First-principles data

| compound | symmetry | system | theory | result | experiment |
|---|---|---|---|---|---|
| MgZn5Te6 | P3m1 | - | r²SCAN | E_f -0.6 eV atom⁻¹ | - |
| C10H4Br2N4S4 | P2_1/c, monoclinic | at 4 GPa | HISS | conduction-band effective mass 1.31 m₀ | - |
| Nb-Ir-Ga compound NbIrGa5 | P4/mmm, tetragonal | - | PBEsol | volume per atom 16 A^3/atom | - |
| V6MoFe | P4/mmm | +1.6% biaxial strain in the (001) plane | PBEsol | N(E) within ~0.2 eV of EF 1.007 states/eV per atom; strain energy per atom 7.520 meV per atom; average in-plane stress (tensile positive) 5.824 GPa | - |
| HfO6SrTe | P312, trigonal | - | SevenNet-l3i5 (machine-learned potential) | E_f -2.4 eV atom⁻¹ | - |
| SbSBr (antimony sulfobromide) | P3m1, trigonal | - | HSE06+D3 | ρ 4.511 g/cm^3; average nearest-neighbor distance ⟨dNN⟩ 2.755 Å; lattice parameter a 3.934 Å; c-axis lattice parameter 6.419 Å; avg. NN distance at the S site (3 neighbors) 2.648 Å | SbSBr (Pnma): density = 4.94 g/cm³ (298 K, X-ray) |
| C2SiZr | P3m1, trigonal | -0.75% biaxial strain in the (0001) plane | PBEsol | strain energy per atom 1.497 meV per atom; average in-plane stress (tensile positive) -2.206 GPa | - |
| ordered Ag2Si0.5Ge0.5S3 | Cm, monoclinic | at 8 GPa | r²SCAN | distance from silver to the furthest atom in its first coordination sphere 2.647 Å; ΔV/V -13.12 % | - |
| Sr-Pd-In-Ga compound SrPdIn3Ga | Cm, monoclinic | -1% uniaxial strain along [010] | PET-OMAD-S (machine-learned potential) | volume per atom 23 A^3/atom | - |
| MnFe3 | R-3m | - | PBEsol | lattice parameter a 7.885 Å; c-axis lattice parameter 2.389 Å; ρ 8.614 g/cm^3; average nearest-neighbor distance ⟨dNN⟩ 2.389 Å; shortest center-to-vertex distance in the Fe coordination polyhedron 2.389 Å; distance from iron to the furthest atom in its first coordination sphere 2.412 Å | - |
| Y-Cu-In compound Y2Cu2In | P4/mbm, tetragonal | +1.6% uniaxial strain along [110] | SG4 | volume per atom 21 A^3/atom | - |
| C2PbSnTi4 | P2/m, monoclinic | - | PBEsol | N(E) within ~0.2 eV of EF 0.622 states/eV per atom | - |